Calculations on Zn3ScAlO6 (R3m) with r2SCAN yield a hole mass (in the ab plane) of 1.6 m_e.
With r2SCAN+U, we obtain for TlFeF6 (thallium iron fluoride) (P-31c) a hole mass (in the ab plane) of 4.7 m_e and a hole mass (along c) of 2.5 m_e.
Calculations on K2TlGaF6 (potassium thallium gallium fluoride) (R-3) with r2SCAN yield a hole mass (in the ab plane) of 2.7 m_e and a hole mass (along c) of 3.2 m_e.
Calculations on InS (indium sulfide) (P63/mmc) with r2SCAN+rVV10 yield a hole mass (in the ab plane) of 2.1 m_e and a hole mass (along c) of 0.17 m_e.
Calculations on NbVIr2Ge2 (niobium vanadium iridium germanide) (Pm) with r2SCAN yield a hole mass (at 6° from a) of 0.76 m_e, a hole mass (at 6° from the normal to the ab plane) of 0.80 m_e and a hole mass (along b) of 0.85 m_e.
With r2SCAN+rVV10, we obtain for C18H20CdN6O8 (P-1) a hole mass (along b) of 2.2 m_e and a hole mass (at 4° from the normal to the bc plane) of 43 m_e.
Calculations on C6H16B10 (P-1) with r2SCAN+rVV10 yield a hole mass (at 16° from [1−10]) of 8.4 m_e and a hole mass (at 6° from c) of 30 m_e.
Calculations on LaCuF6 (lanthanum copper fluoride) (R-3) with r2SCAN yield a hole mass (in the ab plane) of 33 m_e.
With r2SCAN, we obtain for CsSrNp2O7 (cesium strontium neptunium oxide) (P4/mmm) a hole mass (in the ab plane) of 2.1 m_e.
With r2SCAN, we obtain for BaHgF6 (barium mercury fluoride) (R-3m) a hole mass (in the ab plane) of 6.8 m_e and a hole mass (along c) of 2.9 m_e.
Calculations on NaTlMgF6 (P42nm) with r2SCAN yield a hole mass (in the ab plane) of 4.8 m_e and a hole mass (along c) of 43 m_e.
With r2SCAN+U+rVV10, we obtain for CuFeBr3Cl (P1) a hole mass (along [110]) of 3.4 m_e, a hole mass (at 11° from the normal to the ab plane) of 10 m_e and a hole mass (at 11° from [1−10]) of 15 m_e.
With r2SCAN+rVV10, we obtain for Ca6N2Te3 (I4/mmm) a hole mass (in the ab plane) of 0.74 m_e and a hole mass (along c) of 6.1 m_e.
With r2SCAN+rVV10, we obtain for ordered SrTe0.5Se0.5 (R3m) a hole mass (in the ab plane) of 0.79 m_e and a hole mass (along c) of 3.2 m_e.
Calculations on YAgSn2S4 (yttrium silver tin sulfide) (P2/m) with r2SCAN yield a hole mass (normal to the ab plane) of 0.31 m_e, a hole mass (along b) of 0.39 m_e and a hole mass (along a) of 0.59 m_e.
With r2SCAN+U, we obtain for Tl3Zn2CrF9 (thallium zinc chromium fluoride) (C2/m) a hole mass (at 2° from a) of 2.4 m_e, a hole mass (along b) of 10 m_e and a hole mass (at 2° from the normal to the ab plane) of 29 m_e.